According to r²SCAN, platinum-site cobalt (Co_Pt) (site 4 of 5) in triclinic Pt₅Cu₃ in P1 (1 of 15 replaced) has a lattice constant a of 4.680 Å, a lattice constant b of 4.664 Å, a lattice constant c of 5.402 Å, a mean distance from the doped site to its 12 nearest neighbours of 2.672 Å and a change in volume per atom of -0.984 %.
According to PET-MAD-S 1.6 (machine-learned potential), a neutral vacant indium site (Va_In) (site 2 of 5) in monoclinic In₅GaP₃As₃ in Pm (pure-element reservoirs, 24-atom supercell) has a formation energy of 3.77 eV.
According to HSE, a nanosheet of monoclinic Sn₄PtS₃Se₇ in Cm (number of layers: 1) (remark: doubtful) has a mean electron effective mass of 0.42 electron masses.
At the BEEF-vdW level, a neutral zinc-on-magnesium antisite (Zn_Mg) (next to 8 Ba and 6 Mg) in tetragonal ordered BaMg₀.₇₅Zn₀.₂₅ in P4/mmm (pure-element reservoirs, 32-atom supercell) (remark: doubtful: it includes the strain energy of another functional's geometry) shows a formation energy of -0.31 eV.
According to r2SCAN+D3(BJ)-ATM, the (100) surface of Cu2O in P43212 (3.7 Å film) (remark: doubtful: a label or description may not fit the structure that was computed) has a calculated band gap of 0.32 eV. In the lab, Cu2O (phase not stated) shows a band gap of 2.0 eV (direct, p-type, approximate value).
According to rMS-RPBEl, cubic Ni₃Bi₂Se₂ in I2₁3 has a density of states within about 0.4 eV of the Fermi level of 0.324 states/eV per atom.
At the r2SCAN+D3(BJ)-ATM level, a monoclinic Ca₂AlF₈(100) slab in C2/m (4.4 Å thick film) shows a work function of 7.08 eV.
According to r2SCAN+D3(BJ)-ATM, a neutral vacant indium site (Va_In) (site 6 of 6) in rhombohedral In₆Al₂P₇Sb in R3m (48 atoms/cell) (remark: doubtful: the moment doesn't fit the electron count, so bands are partly filled on this k-mesh) has a net spin moment of the cell of 1.75 μB and a largest spin moment on one atom of 0.476 μB.
According to LDA, VWB4 in Pmmm has a calculated band gap of 0.00 eV.
According to r²SCAN, rhombohedral BiGaSnTe in R3m (remark: doubtful: it includes the strain energy of another functional's geometry) has a formation energy of -0.15 eV per atom.
At the r2SCAN+D3(BJ) level, selenium-site phosphorus (P_Se) (site 2 of 5) in monoclinic ordered HfS₀.₇₅Se₁.₂₅ in Pm (1 of 10 replaced) shows a lattice constant a of 6.392 Å, a lattice constant b of 3.691 Å, a lattice constant c of 11.99 Å, a mean distance from the doped site to its 3 nearest neighbours of 2.536 Å and a change in volume per atom of -2.024 %.
According to r2SCAN+D3(BJ), monoclinic Sb₄As₂Te₃S in Cm has a formation energy of -0.09 eV per atom.
At the AM05 level, a hexagonal Ti₃Ru₂Sn₃(101̄0) slab in P6̄2m (6.3 Å thick film) shows a density of states within about 0.2 eV of the Fermi level of 0.882 states/eV per atom.
According to DD-RSH-CAM, trigonal Cd₆S₂SeTe₃ in P3m1 has a calculated widest gap near the Fermi level of 1.246 eV and a calculated gap between filled and empty levels of 1.246 eV.
At the GGA-PBEsol level, a rhombohedral CsRbO(112̄0) slab in R3m (8.2 Å thick film) shows a mean distance to the nearest neighbour of 2.571 Å, a distance between the film's outermost nuclei of 6.694 Å and a shortest distance between two atoms of 2.504 Å.
According to GGA-PBEsol, a neutral vacant lead site (Va_Pb) (site 2 of 2) in triclinic PbCd₂Te₃ in P1 (pure-element reservoirs, 36-atom supercell) has a formation energy of 1.91 eV.